Relaxed structures from a DFT study of interstitial Ag at the Cd core of the 30° Shockley partial in CdTe (F-43m)

They can include metastable forms and reference structures, such as a clean host or a free molecule. Learned potentials proposed many of the starting structures, and made any amorphous part.

Carriers that the clean core traps (288 Cd and 288 Te atoms, charge +1, net moment 1 μB), relaxed in r2SCAN:
576
Lattice="24.8616 -22.7179 1.0841 23.4425 22.7179 -1.3517 0 0 18.5481" pbc="T T T"
Cd 33.177 11.856 -0.662
Cd 17.087 11.762 -0.554
Te 17.123 14.624 -0.551
Te 27.883 7.083 -0.455
Cd 22.486 7.999 -0.451
Cd 30.54 8.054 -0.528
Te 22.476 10.844 -0.488
Te 30.516 10.879 -0.548
Cd 25.153 11.797 -0.487
Te 25.172 14.637 -0.459
Cd 19.815 15.557 -0.47
Cd 27.848 15.604 -0.499
Cd 27.954 4.252 -0.36
Te 19.883 18.409 -0.386
Te 27.897 18.439 -0.41
Cd 22.578 19.373 -0.364
Te 30.868 -0.511 -0.137
Cd 25.511 0.466 -0.147
Cd 33.479 0.513 -0.136
Cd 31.098 -3.35 0.102
Te 36.62 -4.207 0.201
Te 17.766 -8.04 0.342
Cd 36.599 -7.092 0.32
Cd 15.03 -3.275 0.333
Cd 12.411 -7.103 0.608
Cd 39.33 -3.383 0.608
Te 9.733 -8.045 0.74
Te 12.392 -4.3 0.693
Cd 7.132 -3.299 0.865
Te 39.594 -0.505 0.915
Te 47.602 -0.499 0.87
Cd 44.952 0.468 0.924
Te 7.243 -0.462 1.018
Cd 4.601 0.506 1.101
Te 4.878 3.334 1.331
Cd 39.954 4.375 1.326
Cd 7.594 4.26 1.353
Te 7.657 7.109 1.445
Te 39.93 7.177 1.409
Cd 37.231 0.756 1.568
Te 13.126 3.187 1.625
Te 37.252 3.511 1.639
Cd 10.371 7.989 1.55
Cd 34.535 8.124 1.631
Te 34.531 10.934 1.648
Cd 13.069 11.792 1.638
Te 15.764 7.048 1.73
Cd 15.782 4.19 1.779
Te 31.898 7.111 1.788
Cd 18.446 7.984 1.818
Te 18.444 10.839 1.771
Te 26.502 10.861 1.831
Cd 21.127 11.778 1.828
Cd 29.171 11.825 1.776
Te 21.156 14.627 1.848
Te 29.179 14.656 1.812
Te 21.259 3.299 1.929
Cd 31.932 4.29 1.869
Te 23.855 7.075 1.874
Cd 26.524 8.025 1.861
Cd 23.839 15.581 1.863
Te 23.901 18.424 1.949
Cd 26.584 19.399 1.918
Cd 13.646 0.343 2.038
Te 29.306 3.289 1.965
Cd 23.928 4.237 1.965
Te 18.839 -0.488 2.202
Te 26.863 -0.493 2.182
Te 34.864 -0.503 2.194
Cd 21.488 0.471 2.151
Cd 29.513 0.464 2.168
Cd 24.405 -18.445 2.446
Te 24.377 -4.258 2.372
Te 32.493 -4.266 2.436
Cd 19.006 -3.312 2.434
Cd 27.048 -3.328 2.366
Te 21.72 -19.421 2.517
Te 24.474 -15.609 2.53
Cd 27.161 -14.658 2.504
Te 27.178 -11.816 2.522
Cd 29.865 -10.886 2.539
Te 21.782 -8.03 2.536
Te 29.851 -8.037 2.49
Cd 24.455 -7.093 2.478
Cd 32.538 -7.128 2.547
Cd 35.183 -3.372 2.483
Cd 19.176 -14.62 2.624
Te 35.246 -11.863 2.618
Cd 21.824 -10.859 2.566
Te 16.367 -4.292 2.616
Te 19.147 -11.801 2.666
Te 37.946 -8.051 2.653
Cd 16.42 -7.108 2.668
Cd 13.773 -10.866 2.847
Cd 40.643 -7.154 2.85
Te 13.755 -8.053 2.908
Te 40.7 -4.287 2.925
Cd 43.415 -3.367 3.019
Cd 11.114 -3.29 3.037
Cd 8.408 -7.091 3.068
Te 8.438 -4.268 3.165
Te 43.599 -0.517 3.231
Cd 40.986 0.513 3.24
Te 11.186 -0.477 3.265
Cd 8.572 0.547 3.322
Te 3.29 -0.476 3.421
Cd 0.635 0.48 3.465
Te 41.187 3.316 3.628
Te 8.955 3.35 3.677
Cd 38.59 8.113 3.741
Cd 11.719 4.204 3.863
Te 11.703 7.06 3.894
Te 35.903 7.209 3.939
Cd 35.856 4.414 3.972
Cd 14.401 7.967 4.044
Te 14.408 10.837 3.971
Cd 33.177 11.861 3.976
Te 17.214 3.29 4.134
Cd 30.539 8.054 4.109
Te 30.517 10.88 4.088
Cd 17.093 11.769 4.087
Te 17.125 14.629 4.088
Cd 27.851 15.608 4.137
Te 33.284 3.318 4.195
Cd 19.886 4.232 4.238
Te 19.817 7.075 4.15
Te 27.883 7.083 4.181
Cd 22.495 8.009 4.19
Te 22.479 10.852 4.15
Cd 25.156 11.802 4.151
Te 25.174 14.642 4.178
Cd 19.818 15.558 4.169
Te 27.902 18.444 4.226
Te 25.297 3.294 4.295
Cd 27.951 4.252 4.276
Te 19.883 18.41 4.252
Cd 22.578 19.373 4.274
Te 14.916 -0.509 4.524
Te 22.848 -0.483 4.482
Te 30.869 -0.51 4.502
Cd 17.541 0.486 4.538
Cd 25.504 0.466 4.485
Cd 33.48 0.513 4.502
Cd 28.413 -18.442 4.741
Te 28.418 -4.264 4.695
Cd 23.019 -3.313 4.685
Cd 31.097 -3.349 4.739
Te 25.719 -19.404 4.76
Cd 20.431 -18.436 4.843
Te 28.494 -15.6 4.82
Cd 25.834 -10.874 4.84
Te 25.807 -8.035 4.8
Cd 28.485 -7.108 4.801
Te 20.36 -4.261 4.753
Te 36.62 -4.209 4.837
Te 20.472 -15.608 4.934
Cd 23.153 -14.65 4.853
Cd 31.192 -14.672 4.854
Te 23.154 -11.816 4.882
Te 31.215 -11.821 4.861
Cd 33.915 -10.917 4.939
Te 33.915 -8.048 4.873
Cd 20.433 -7.089 4.857
Cd 15.03 -3.3 4.934
Cd 17.804 -10.864 4.993
Te 17.769 -8.044 4.983
Cd 36.597 -7.095 4.955
Te 15.124 -11.793 5.154
Cd 12.418 -7.109 5.242
Cd 39.331 -3.385 5.245
Te 12.4 -4.297 5.336
Te 9.736 -8.039 5.378
Cd 7.138 -3.295 5.494
Te 47.595 -0.5 5.505
Te 39.596 -0.506 5.552
Cd 44.947 0.468 5.56
Te 7.286 -0.458 5.653
Cd 12.48 0.347 5.746
Cd 4.635 0.5 5.746
Te 4.89 3.331 5.969
Cd 7.61 4.254 6.007
Cd 39.954 4.374 5.963
Te 39.931 7.176 6.046
Te 7.664 7.103 6.093
Cd 37.233 0.756 6.206
Te 13.032 3.181 6.177
Cd 10.382 7.968 6.238
Te 37.253 3.511 6.277
Cd 34.536 8.123 6.267
Te 34.532 10.934 6.284
Cd 13.064 11.798 6.277
Cd 15.747 4.09 6.424
Te 15.738 6.979 6.37
Te 31.897 7.112 6.424
Te 18.434 10.817 6.409
Cd 29.171 11.823 6.412
Te 29.176 14.654 6.449
Cd 31.931 4.291 6.506
Te 23.86 7.077 6.512
Cd 18.41 7.955 6.458
Cd 26.529 8.026 6.499
Te 26.502 10.861 6.468
Cd 21.116 11.766 6.467
Te 21.152 14.617 6.486
Cd 23.835 15.576 6.501
Te 21.268 3.299 6.572
Te 29.305 3.29 6.601
Cd 23.935 4.24 6.605
Te 23.899 18.42 6.586
Cd 26.583 19.395 6.554
Te 26.859 -0.492 6.816
Te 34.866 -0.503 6.832
Cd 21.513 0.472 6.797
Cd 29.51 0.464 6.804
Te 18.868 -0.487 6.856
Te 24.377 -4.257 7.01
Cd 27.048 -3.326 7.004
Cd 24.402 -18.445 7.082
Cd 27.158 -14.656 7.138
Te 29.851 -8.036 7.125
Cd 24.455 -7.093 7.116
Te 32.493 -4.265 7.071
Cd 35.184 -3.372 7.119
Cd 18.993 -3.317 7.061
Te 21.718 -19.421 7.154
Te 24.473 -15.609 7.165
Te 27.177 -11.815 7.158
Cd 21.825 -10.858 7.205
Cd 29.863 -10.885 7.173
Te 21.782 -8.029 7.176
Cd 32.538 -7.126 7.177
Cd 19.177 -14.62 7.262
Te 35.248 -11.878 7.269
Te 19.148 -11.802 7.305
Te 37.944 -8.048 7.291
Cd 16.42 -7.091 7.3
Te 16.354 -4.28 7.253
Cd 13.772 -10.859 7.484
Te 13.756 -8.047 7.548
Cd 40.643 -7.153 7.487
Te 40.7 -4.286 7.563
Cd 8.404 -7.093 7.707
Cd 43.415 -3.366 7.656
Cd 11.091 -3.27 7.658
Te 8.427 -4.271 7.803
Te 43.6 -0.517 7.87
Cd 40.987 0.512 7.878
Te 3.284 -0.479 8.046
Cd 8.643 0.456 7.993
Te 11.26 -0.517 8.07
Cd 0.631 0.481 8.096
Te 8.944 3.291 8.327
Te 41.187 3.316 8.266
Cd 38.59 8.113 8.376
Cd 11.717 4.048 8.528
Te 11.714 6.955 8.549
Cd 35.855 4.414 8.609
Te 35.902 7.21 8.575
Te 14.402 10.824 8.603
Cd 33.176 11.857 8.612
Cd 14.382 7.953 8.667
Cd 30.54 8.053 8.746
Te 30.516 10.879 8.726
Cd 17.087 11.762 8.72
Te 17.123 14.624 8.723
Te 17.189 3.243 8.778
Te 33.283 3.318 8.831
Te 19.809 7.056 8.781
Te 27.883 7.083 8.819
Cd 22.487 7.999 8.824
Te 22.476 10.844 8.786
Cd 25.153 11.797 8.787
Te 25.172 14.637 8.815
Cd 19.815 15.557 8.804
Cd 27.848 15.603 8.775
Te 25.3 3.294 8.934
Cd 19.853 4.208 8.867
Cd 27.954 4.252 8.914
Te 19.883 18.409 8.888
Te 27.897 18.439 8.864
Cd 22.578 19.374 8.91
Te 14.817 -0.568 8.986
Te 22.856 -0.484 9.13
Te 30.868 -0.511 9.137
Cd 25.511 0.466 9.127
Cd 33.479 0.513 9.138
Cd 17.426 0.4 9.153
Te 28.419 -4.265 9.332
Cd 23.016 -3.315 9.322
Te 25.717 -19.404 9.394
Cd 28.411 -18.442 9.37
Te 25.808 -8.035 9.437
Cd 28.487 -7.11 9.439
Te 20.354 -4.255 9.388
Cd 31.098 -3.351 9.376
Cd 20.432 -18.437 9.481
Te 28.488 -15.6 9.454
Cd 23.155 -14.651 9.491
Cd 31.182 -14.664 9.486
Te 23.156 -11.817 9.519
Te 31.213 -11.814 9.496
Cd 25.836 -10.875 9.478
Te 33.913 -8.034 9.508
Cd 20.43 -7.083 9.495
Te 36.62 -4.207 9.475
Te 20.474 -15.609 9.572
Cd 17.803 -10.859 9.629
Cd 33.908 -10.898 9.569
Te 17.766 -8.04 9.616
Cd 36.599 -7.092 9.594
Cd 15.03 -3.275 9.608
Te 15.124 -11.793 9.789
Cd 12.411 -7.103 9.882
Cd 39.331 -3.383 9.882
Te 9.733 -8.045 10.014
Te 12.391 -4.3 9.968
Cd 7.132 -3.299 10.139
Te 47.602 -0.499 10.144
Te 39.594 -0.505 10.189
Cd 44.952 0.468 10.199
Te 7.244 -0.462 10.292
Cd 4.601 0.506 10.375
Te 4.878 3.334 10.605
Cd 7.594 4.26 10.627
Cd 39.954 4.375 10.6
Te 7.657 7.108 10.719
Te 39.93 7.177 10.682
Cd 37.232 0.756 10.844
Cd 10.371 7.989 10.824
Te 13.126 3.187 10.899
Te 37.252 3.511 10.915
Cd 34.536 8.123 10.904
Te 34.532 10.933 10.921
Cd 13.069 11.793 10.912
Te 15.764 7.048 11.004
Te 18.444 10.839 11.045
Cd 29.171 11.824 11.05
Cd 15.782 4.19 11.053
Cd 31.932 4.29 11.143
Te 23.855 7.075 11.148
Te 31.898 7.111 11.062
Cd 18.446 7.984 11.092
Cd 26.524 8.025 11.135
Te 26.501 10.861 11.105
Cd 21.127 11.778 11.102
Te 21.156 14.627 11.122
Te 29.178 14.656 11.086
Cd 23.839 15.581 11.137
Te 21.259 3.299 11.203
Te 29.306 3.29 11.239
Cd 23.927 4.237 11.239
Te 23.901 18.424 11.223
Cd 26.584 19.4 11.192
Cd 13.646 0.343 11.314
Cd 21.487 0.471 11.425
Cd 29.514 0.464 11.442
Te 18.838 -0.488 11.476
Te 26.864 -0.494 11.456
Te 34.865 -0.503 11.469
Te 24.377 -4.258 11.646
Cd 27.048 -3.328 11.64
Cd 24.405 -18.445 11.72
Te 32.493 -4.266 11.71
Cd 19.005 -3.312 11.708
Te 21.72 -19.421 11.791
Te 24.474 -15.609 11.804
Cd 27.161 -14.658 11.778
Te 27.178 -11.816 11.796
Cd 21.824 -10.859 11.84
Cd 29.865 -10.886 11.814
Te 21.783 -8.03 11.81
Te 29.851 -8.037 11.764
Cd 24.455 -7.093 11.752
Cd 32.539 -7.128 11.821
Cd 35.183 -3.372 11.757
Cd 19.176 -14.619 11.898
Te 35.246 -11.863 11.892
Te 19.147 -11.801 11.94
Te 37.945 -8.051 11.927
Cd 16.42 -7.108 11.942
Te 16.367 -4.292 11.89
Cd 13.772 -10.865 12.121
Cd 40.643 -7.155 12.124
Te 13.754 -8.052 12.182
Te 40.7 -4.287 12.199
Cd 8.407 -7.091 12.342
Cd 43.415 -3.367 12.293
Cd 11.114 -3.29 12.312
Te 8.438 -4.268 12.439
Te 11.186 -0.478 12.54
Te 43.599 -0.518 12.505
Cd 40.987 0.513 12.514
Cd 8.573 0.547 12.597
Te 3.29 -0.476 12.695
Cd 0.635 0.48 12.739
Te 41.188 3.316 12.901
Te 8.954 3.35 12.951
Cd 38.59 8.112 13.015
Cd 11.719 4.204 13.137
Cd 35.856 4.414 13.247
Te 11.702 7.06 13.168
Te 35.902 7.21 13.213
Te 14.408 10.837 13.245
Cd 33.178 11.861 13.249
Cd 14.401 7.967 13.318
Te 17.214 3.29 13.408
Te 19.817 7.074 13.424
Cd 30.54 8.054 13.383
Te 22.479 10.852 13.424
Te 30.518 10.88 13.362
Cd 17.093 11.769 13.361
Cd 25.156 11.802 13.425
Te 17.125 14.629 13.362
Cd 19.818 15.558 13.443
Cd 27.851 15.608 13.411
Te 33.284 3.318 13.469
Cd 19.886 4.232 13.512
Cd 27.951 4.252 13.549
Te 27.883 7.083 13.455
Cd 22.495 8.009 13.464
Te 25.174 14.642 13.452
Te 19.882 18.41 13.526
Te 27.902 18.444 13.5
Cd 22.578 19.372 13.548
Te 25.297 3.294 13.569
Te 14.916 -0.508 13.799
Te 22.848 -0.483 13.756
Te 30.869 -0.509 13.776
Cd 17.541 0.486 13.812
Cd 25.504 0.466 13.759
Cd 33.481 0.513 13.777
Te 25.719 -19.404 14.034
Cd 28.413 -18.442 14.015
Te 20.36 -4.261 14.027
Te 28.419 -4.264 13.969
Cd 23.019 -3.313 13.959
Cd 31.097 -3.348 14.012
Cd 20.432 -18.435 14.117
Te 28.494 -15.601 14.094
Cd 31.192 -14.672 14.128
Cd 23.154 -14.65 14.127
Te 31.215 -11.821 14.135
Cd 25.835 -10.874 14.114
Te 25.807 -8.035 14.074
Te 33.916 -8.048 14.147
Cd 20.433 -7.089 14.13
Cd 28.486 -7.108 14.075
Te 36.62 -4.209 14.111
Te 20.473 -15.608 14.208
Te 23.155 -11.816 14.156
Cd 33.915 -10.917 14.213
Cd 36.598 -7.095 14.229
Cd 15.029 -3.3 14.208
Cd 17.803 -10.864 14.267
Te 17.769 -8.045 14.257
Te 15.124 -11.794 14.428
Cd 12.418 -7.109 14.516
Cd 39.331 -3.385 14.519
Te 12.4 -4.297 14.61
Te 9.736 -8.04 14.651
Cd 7.138 -3.295 14.769
Te 39.596 -0.506 14.826
Te 47.595 -0.5 14.779
Cd 44.947 0.469 14.834
Te 7.285 -0.458 14.927
Cd 12.479 0.347 15.022
Cd 4.634 0.5 15.02
Te 4.89 3.331 15.244
Cd 39.955 4.373 15.236
Cd 7.61 4.254 15.281
Te 39.931 7.175 15.32
Te 7.664 7.103 15.367
Cd 37.234 0.758 15.479
Te 13.032 3.18 15.452
Cd 10.382 7.968 15.512
Cd 34.536 8.123 15.541
Te 37.252 3.512 15.552
Te 15.738 6.979 15.644
Te 34.532 10.934 15.558
Cd 13.064 11.798 15.551
Cd 15.747 4.089 15.698
Te 31.897 7.111 15.698
Cd 18.41 7.955 15.732
Te 18.434 10.817 15.683
Te 26.502 10.861 15.742
Cd 21.116 11.766 15.741
Cd 29.172 11.823 15.686
Te 29.176 14.654 15.723
Te 21.268 3.299 15.846
Cd 31.931 4.291 15.779
Te 23.86 7.077 15.786
Cd 26.529 8.026 15.773
Te 21.152 14.617 15.76
Cd 23.835 15.576 15.775
Cd 26.583 19.395 15.828
Te 29.304 3.29 15.875
Cd 23.935 4.24 15.879
Te 23.899 18.42 15.86
Te 18.869 -0.487 16.13
Te 26.859 -0.492 16.09
Te 34.868 -0.503 16.106
Cd 21.513 0.472 16.071
Cd 29.51 0.464 16.078
Te 24.377 -4.257 16.284
Te 32.493 -4.264 16.345
Cd 18.993 -3.317 16.335
Cd 27.048 -3.326 16.277
Te 21.717 -19.421 16.428
Cd 24.402 -18.445 16.356
Te 24.473 -15.609 16.44
Cd 27.158 -14.656 16.412
Te 27.177 -11.814 16.432
Cd 29.863 -10.884 16.447
Te 21.782 -8.029 16.45
Te 29.851 -8.035 16.399
Cd 24.455 -7.093 16.39
Cd 35.184 -3.372 16.393
Cd 19.177 -14.621 16.536
Te 35.248 -11.877 16.543
Cd 21.825 -10.858 16.479
Cd 32.538 -7.125 16.451
Te 16.354 -4.28 16.527
Te 19.148 -11.802 16.579
Te 37.944 -8.048 16.565
Cd 16.42 -7.091 16.574
Cd 13.772 -10.86 16.758
Te 13.756 -8.047 16.822
Cd 40.643 -7.153 16.761
Te 40.699 -4.286 16.837
Cd 43.414 -3.366 16.93
Cd 11.091 -3.269 16.932
Cd 8.405 -7.094 16.981
Te 8.427 -4.272 17.077
Te 43.6 -0.517 17.144
Cd 40.987 0.513 17.151
Te 3.284 -0.479 17.32
Te 11.259 -0.516 17.345
Cd 8.642 0.456 17.266
Cd 0.63 0.481 17.37
Te 41.187 3.317 17.54
Te 8.944 3.291 17.601
Cd 38.59 8.112 17.65
Cd 11.717 4.048 17.802
Te 11.714 6.955 17.823
Cd 35.853 4.416 17.884
Te 35.902 7.211 17.85
Cd 14.382 7.953 17.941
Te 14.402 10.824 17.877
Te 17.189 3.242 18.052
Te 33.283 3.318 18.105
Cd 19.854 4.208 18.141
Te 19.809 7.056 18.055
Te 25.3 3.294 18.209
Te 14.818 -0.568 18.259
Te 22.856 -0.484 18.404
Cd 17.427 0.4 18.427
Cd 28.411 -18.442 18.644
Te 28.419 -4.265 18.606
Cd 23.016 -3.315 18.596
Te 25.717 -19.404 18.668
Te 28.488 -15.6 18.728
Te 25.808 -8.035 18.711
Cd 28.487 -7.11 18.713
Te 20.355 -4.256 18.662
Cd 20.432 -18.437 18.756
Te 20.474 -15.609 18.846
Cd 23.156 -14.651 18.765
Cd 31.182 -14.664 18.76
Te 23.156 -11.817 18.793
Te 31.212 -11.814 18.77
Cd 25.836 -10.874 18.752
Cd 33.908 -10.898 18.843
Te 33.913 -8.035 18.782
Cd 20.43 -7.083 18.769
Cd 17.803 -10.86 18.903
Te 15.124 -11.793 19.063
